DFT results

La,F-codoped monoclinic ZrO₂ (P21/c) with La on 12.5% of cation sites and F on 6.25% of anion sites, cell and ions relaxed to zero stress, single Zr₂₈La₄O₆₀F₄ SQS cell / HSE06 (remark: not checked against measurements) / computed band gap (counting any defect levels): 5.54 eV